DFT results

inward diffusion of H at the Si/Ti-terminated C54-TiSi2(131) surface, axes a < b < c, the most weakly bound atom of an adsorbed layer of 9.5 H atoms/nm² (7 per cell), with the others left on the surface, from its most stable site on the surface to that up to 2.15 Å deep / BEEF-vdW on rescaled rev-vdW-DF2 geometries (remark: not checked against measurements) / effective barrier for the overall process, ZPE not included 1.02 eV
inward O diffusion at W(110), 3 O adatoms per cell (5.3 per nm²), the least tightly bound one going from its lowest-energy adsorbed state to its lowest-energy absorbed state up to 2.15 Å deep, the rest staying on the surface / rev-vdW-DF2 (remark: not checked against measurements; the saddle leads to a state with another adatom moved) / effective barrier for the overall process, ZPE not included 4.11 eV / ZPE correction to E_a -0.01 eV / ν_0(300 °C) 5.7e+12 s⁻¹
outward diffusion of H at the Mo/Si-terminated tetragonal MoSi₂(110) surface, 5 H* per cell, areal density 9.3 nm⁻², weakest-binding H emerging from its minimum-energy site ≤ 2.15 Å deep to its minimum-energy surface site, other H* staying adsorbed / rev-vdW-DF2 (remark: not checked against measurements) / effective barrier for the overall process, ZPE not included 0.23 eV / ZPE correction to E_a -0.04 eV / ν_0(300 °C) 1e+13 s⁻¹
F-terminated α-Al₂O₃(0001) (10.2 F/nm²), ligand transfer F* + SnCl4 → Cl* + SnFCl3, which hands Cl to a top Al atom (originally bonded to 2 O and 2 F), simulation cell with a 1.37 nm² cross-section parallel to the surface / ωB97M-V//r2SCAN+rVV10 (remark: r2SCAN+rVV10 missed its lab check on barriers; a higher saddle may lie on the way; no saddle was found; the barrier from the intact adsorbed state is unknown; the starting site has a lower form) / max_(i<j) (E_j − E_i) along the reaction path, including desorption 1.18 eV
Pt(111), with a quarter layer of O in fcc hollows (2×2), etch step *Pt + *OH + HBr(g) → *Pt-Br + H2O(g) (HBr turning OH into H2O; once the site has reacted with 1 HBr), 1.07 nm² cell / rev-vdW-DF2//r2SCAN+rVV10 (remark: not checked against measurements; a higher saddle may lie on the way; its electronic state is in doubt; no saddle was found; the barrier from the intact adsorbed state is unknown) / max_(i<j) (E_j − E_i) along the reaction path, including desorption 0.38 eV
fluorinated wurtzite ZnO(10-10), with 11.9 F per nm², ligand transfer F* + GeCl4 → Cl* + GeFCl3, which hands Cl to a top Zn atom (originally bonded to 4 F and 1 O), 1.34 nm² cell / HSE06-D3(BJ)//r2SCAN+rVV10 (remark: r2SCAN+rVV10 missed its lab check on barriers; a more strongly bound state lies off this path; the surface is metastable, as it has a lower form) / max_(i<j) (E_j − E_i) along the reaction path, including desorption 0.57 eV
amorphous AlF3, ligand transfer F* + Zn(C2H5)2 → C2H5* + ZnF(C2H5), which hands C2H5 to a top Al atom (originally bonded to 5 F), 1.39 nm² cell / ωB97M-V//r2SCAN+rVV10 (remark: r2SCAN+rVV10 missed its lab check on barriers; a lower path may exist; a more strongly bound state lies off this path; one site of one small amorphous model; the barrier may be largely the molecule's release from another site; the saddle may be that of another motion) / max_(i<j) (E_j − E_i) along the reaction path, including desorption 1.64 eV
RuAl(110) with 9.0 F per nm² on its terrace, etch step *RuF3 + *F → RuF4(g) (the Ru is an adatom, and takes F from the terrace), simulation cell with a 1.00 nm² cross-section parallel to the surface / r2SCAN+rVV10 (remark: not checked against measurements; a structure isn't fully relaxed; includes a rearrangement of the surface; its electronic state is in doubt; other bonds change too; r2SCAN+rVV10's magnetism here may be an artefact; the open-shell product is less sure; the saddle may be that of another motion) / max_(i<j) (E_j − E_i) along the reaction path, including desorption 5.88 eV
hydroxylated β-Ga2O3(010), with 5.8 terminal OH and 5.8 bridging OH per nm², reaction OH* + H2O2 → OOH* + H2O (surface group's replacement), 1.37 nm² cell / rev-vdW-DF2//r2SCAN+rVV10 (remark: not checked against measurements; the path ends above the lowest product, and the step's own rise may be far lower) / ΔE‡_overall, largest rise from any state to a subsequent one, desorption step included 1.28 eV
α-quartz SiO2(0001) with 9.7 geminal silanols per nm², etch step (*O)2SiF2 + HCl(g) + NH3(g) → (*O)SiClF2 + *OH + NH3(g) (HCl breaking the Si-O back bond, with NH3 as the proton's relay), 1.44 nm² cell / HSE06-D3(BJ)//r2SCAN+rVV10 with a ωB97M-V cluster correction (remark: r2SCAN+rVV10 missed its lab check on barriers; a better way to the gas may need less; a higher saddle may lie on the way; a proton is already shared or passed in the adsorbed state; the saddle covers only a later part of the step) / ΔE_overall (maximum of later-state minus earlier-state energy, incl. desorption) 2.15 eV
InF₃(011̄2) surface, ligand transfer F* + SiCl4 → Cl* + SiFCl3, which hands Cl to a top In atom (originally bonded to 6 F; already with 1 Cl in place of as many F), simulation cell with a 1.17 nm² cross-section parallel to the surface / r2SCAN+rVV10 (remark: this method missed its lab check on barriers; a lower path may exist; other bonds change too; the product has a lower form) / max_(i<j) (E_j − E_i) along the reaction path, including desorption 0.95 eV
(2×1)-reconstructed Ge(100) surface with each dimer atom capped by a single H, etch step (*Ge)2(*GeH)GeH + F2(g) → (*Ge)2(*GeH)GeF + HF(g) (F2 replacing H), computational cell spanning 1.28 nm² in the surface plane / HSE06-D3(BJ)//r2SCAN+rVV10 (remark: r2SCAN+rVV10 missed its lab check on barriers; a lower path may exist; for an etchant aimed at that atom, though a free one may go elsewhere; no saddle was found; the molecule's second half may instead land elsewhere or escape) / ΔE_overall (maximum of later-state minus earlier-state energy, incl. desorption) 0.16 eV
F-terminated m-ZrO₂(1̄11) (18.0 F nm⁻²), ligand transfer F* + AlCl3 → Cl* + AlFCl2, which hands Cl to a top Zr atom (originally bonded to 5 F and 3 O), simulation cell with a 1.33 nm² cross-section parallel to the surface / ωB97M-V//r2SCAN+rVV10 (remark: r2SCAN+rVV10 missed its lab check on barriers; a higher saddle may lie on the way; a more strongly bound state lies off this path; the starting site has a lower form; the surface is metastable, as it has a lower form) / max_(i<j) (E_j − E_i) along the reaction path, including desorption 1.73 eV
β-ZrF4(100) with one added ZrF4 unit, ligand transfer F* + Zn(C2H5)2 → C2H5* + ZnF(C2H5), which hands C2H5 to the added Zr atom (originally bonded to 6 F), 1.54 nm² cell / ωB97M-V//r2SCAN+rVV10 (remark: r2SCAN+rVV10 missed its lab check on barriers; a lower path may exist; the product has a lower form) / max_(i<j) (E_j − E_i) along the reaction path, including desorption 2.43 eV
inward diffusion of P at the Si/Ti-terminated Ti5Si3(0001) surface, 2.1 P atoms/nm², from its most stable site on the surface to that up to 2.15 Å deep / rev-vdW-DF2 (remark: not checked against measurements) / effective barrier for the overall process, ZPE not included 2.23 eV / ZPE correction to E_a 0 eV / ν_0(300 °C) 3e+12 s⁻¹
HfF₄(100) surface, ligand transfer F* + Al(CH3)3 → CH3* + AlF(CH3)2, which hands CH3 to a top Hf atom (originally bonded to 6 F; already with 2 CH3 in place of as many F), simulation cell with a 1.52 nm² cross-section parallel to the surface / ωB97M-V//r2SCAN+rVV10 (remark: r2SCAN+rVV10 missed its lab check on barriers; a higher saddle may lie on the way; a lower path may exist; the barrier may be largely the molecule's release from another site; the ligand ends on another atom; the product has a lower form; the saddle covers only part of the step; the saddle may be that of another motion) / max_(i<j) (E_j − E_i) along the reaction path, including desorption 2.74 eV